Computed values

C1 Ti1 Zr1 in C2/m, face: (1 0 1), rich: C by r2SCAN → minimum surface energy among (101) terminations at the C-rich end of the chemical potential range 1.90 J m-2, work function Φ of the lowest-energy (101) surface termination at the C-rich limit 3.66 eV